Compound  Space group  Case  Theory  Remark  Result
ZrIBr  Cm, No. 8  -  HSE06+D3(BJ)  -  volume 27.6 Å³/atom
rock salt indium(II) selenide  Fm-3m, No. 225  substitutional Li on the In site (Li_In), 1 of 16 replaced  r2SCAN+SOC  -  substitution energy -1.74 eV
Ti3Ga  Pm-3m  -  hybrid DFT (HSE06)  doubtful: it includes the strain energy of another functional's geometry  formation energy -0.30 eV/atom
Ca2NiCuSn4 (010)  Amm2, No. 38  4.4 Å thick film  BEEF-vdW  -  density of states within about 0.2 eV of the Fermi level 0.559 states/eV per atom
molybdenum diarsenide  C2/m, No. 12  substitutional Ca on the Mo site (Ca_Mo), 1 of 12 replaced  r2SCAN+SOC  -  density of states within about 0.4 eV of the Fermi level 0.365 states/eV per atom
ordered TiTa0.5Nb1.5 (010)  P-1, No. 2  5.3 Å thick film  hybrid DFT (HSE06)  -  work function 3.65 eV
Mg3Pb4Se7  C2/m  (100) surface, 8.3 Å film  r2SCAN+rVV10+SOC  doubtful: it includes the strain energy of another functional's geometry  surface energy 0.45 J/m2
Pb4S2SeTe  Pm  neutral Se vacancy, 32-atom cell, from the pure elements  rVV10  -  formation energy 2.36 eV
Sc3PtC  Imma, No. 74  neutral vacant Sc site (Va_Sc) (15-fold site), 30-atom supercell  HISS  -  density of states within about 0.4 eV of the Fermi level 0.479 states/eV per atom
BaY2NiO5 (100)  Immm, No. 71  5.6 Å thick film  DFT (r2SCAN)  not the ground state  surface energy 1.49 J/m2
Ta2Mo3S5Se5  P1, No. 1  substitutional Bi on the Mo site (Bi_Mo) (next to 4 S and 2 Se), 1 of 6 replaced  hybrid DFT (HSE06)  doubtful: it includes the strain energy of another functional's geometry  substitution energy 4.88 eV
LaRh6Sn4  P-6m2, No. 187  substitutional In on the Sn site (In_Sn) (6-fold site), 12.5% In doping  r2SCAN+rVV10  -  density of states within about 0.4 eV of the Fermi level 0.478 states/eV per atom